DFT results

Calculations on an In atom (bonded to 5 O; 2.95 Å from the defect) at interstitial H (charge +1; as a hydroxyl; nearest metals Zn at 2.4 Å, In at 2.6 Å, Zn at 2.6 Å, Zn at 2.8 Å and In at 2.9 Å) in low-density non-crystalline InGaZnO₄ (mass density 5.24 g/cm³) with r2SCAN (remark: such values missed their lab check, which had only other elements; a learned potential made the glass) yield a QCC C_Q for In-115 of 125 MHz and an electric field gradient asymmetry parameter of 0.36.